First-principles data

| Crystal | Symmetry | Theory | Remark | Excess enthalpy over a mechanical mixture of R-3m Ga2SbSe and R-3m Ga2SbS [meV per atom] |
|---|---|---|---|---|
| Ga6Sb3SeS2 | C2/m | PET-OMAD-S (machine-learned potential) | doubtful: the cell and its end members may not have kept one structure | 1.925 |